With r2SCAN, we obtain for ZrCoSi in P4/nmm a bulk modulus of 149 GPa.